Task: estimate the OFR2 result for InAsSnS (space group R3m, rhombohedral) (at the lattice parameters of InSbSnS).
Answer: density of states within about 0.2 eV of the Fermi level 0.194 states/eV per atom and mean Fermi velocity 4.760 10⁵ m/s

Q: What does DFT-PBEsol give for CsRbK2Cl4 (space group P2/m, monoclinic)?
A: The formation energy is -1.99 eV/atom.